Q: What does at 1064 nm, r²SCAN carried to HSE06's gap by Miller's rule give for NaBe2(BO3)F2 [R32] (wavelength: 1064)?
A: The largest phase-matched effective d at 1064 nm is 0.45 pm/V, the phase-matched d²/n³ at 1064 nm is 0.063 pm²/V², the powder's d at 1064 nm is 0.34 pm/V and the largest d for like polarisations at 1064 nm is 0.49 pm/V.

Task: estimate the at 1064 nm, r²SCAN carried to HSE06's gap by Miller's rule result for LiCrO3F [P6_3mc] (wavelength: 1064).
Answer: largest phase-matched effective d at 1064 nm 0.11 pm/V, phase-matched d²/n³ at 1064 nm 0.00 pm²/V², powder's d at 1064 nm 1.46 pm/V and largest d for like polarisations at 1064 nm 3.53 pm/V